Simulation summary

Q: What does RPBE-D3//r2SCAN+rVV10 give for SiH2(NHtBu)2 adsorbed on hydroxylated α-Al2O3(0001), with 15.3 bridging OH per nm² (coverage 0.73 per nm², intact) (remark: not checked against measurements)?
A: The adsorption energy (negative if bound) is -1.07 eV.

Task: estimate the r2SCAN+rVV10 result for Al$_{0.67}$Sc$_{0.33}$N:P (wurtzite, 2.08% of anion sites substituted) (zero external stress, random alloy modelled by one Al$_{32}$Sc$_{16}$PN$_{47}$ SQS, no domain walls) (remark: not checked against measurements).
Answer: piezoelectric coefficient e$_{33}$ 2.45 C m⁻², piezoelectric coefficient e$_{31}$ -0.71 C m⁻², piezoelectric coefficient e$_{15}$ -0.24 C m⁻² and effective piezoelectric stress coefficient e$_{31}$,f of a clamped film -2.18 C m⁻²

Q: What does r²SCAN give for an In atom (bonded to 5 O; 3.16 Å from the defect) at interstitial H (charge +1; as a hydroxyl; nearest metals Ga at 2.4 Å, In at 2.6 Å, Zn at 2.6 Å, Ga at 2.8 Å and In at 3.1 Å) in amorphous indium gallium zinc oxide with an atomic ratio of In:Ga:Zn = 3:2:1 (remark: such values missed their lab check, which had only other elements; a learned potential made the glass)?
A: The indium-115 quadrupolar coupling C_Q is 118 MHz and the quadrupolar asymmetry is 0.72.

Task: estimate the LC-ωPBE-D3(BJ)/SMD//B3LYP-D4 result for Ga–As bond cleavage in GaCl$_{2}$(H$_{2}$O)-AsH$_{2}$ (a cluster model of GaAs) by OH⁻ in aqueous solution (with 3 extra water molecules treated explicitly, 1 mol L⁻¹ etchant, via hydrolysis) (remark: this method missed its lab check; the metal has fewer neighbors than in many solids, so may react far more easily than its film; the metal may hold too few waters; ωB97M-V's barriers on metals are below measured ones).
Answer: Gibbs free energy of activation ΔG‡ at 25 °C for the greatest climb from the reactants or any previously reached minimum 110.7 kJ mol⁻¹ and log10 of the Eyring rate constant per bond (s⁻¹) at 25 °C and 1 M etchant -6.6

Task: estimate the transition-state theory on rev-vdW-DF2//r2SCAN+rVV10 result for Mo(CO)6 adsorbed on amorphous SiO$_{2}$ after drying, with exposed, strained Si and a free OH coverage of 1.4 per nm² (slab cell with a surface area of 1.45 nm²) (remark: not checked against measurements; one patch of a glass that a learned potential made; the slab has a lower form).
Answer: log10 of the rate constant for non-dissociative desorption in s⁻¹ at 150 °C 12.3

Task: estimate the r²SCAN result for the asymmetric 43° grain boundary (-6 4 2 11)/(3 -2 -1 -1) in hcp Ru (remark: not checked against measurements).
Answer: grain boundary formation energy 2.16 J/m2

Task: estimate the r2SCAN + transition-state theory with a kT/h prefactor result for an N dangling bond (backed by three Ga) near the interface of Al$_{2}$O$_{3}$ on GaN(0001) (1.1 Å into the GaN from interface 2, the N face, (000-1), of GaN against Al2O3, total charge 0, reaction: N-H → bare N + H on a nearby anion) (remark: one path at one site in one model; not checked against measurements).
Answer: log10 of the zero-point-energy-corrected forward reaction frequency in Hz (s⁻¹) at 125 °C -12.8 and log10 of the zero-point-energy-corrected forward reaction frequency in Hz (s⁻¹) at 400 °C -2.1

Q: What does B2GP-PLYP-D3(BJ)//ωB97X-D3(BJ) give for gaseous FeCpMe(CO) (name: carbonyl(cyclopentadienyl)(methyl)iron) (remark: not checked against measurements; a ground state's spin is unsure; spin-contaminated)?
A: The ionization energy (adiabatic) is 7.50 eV.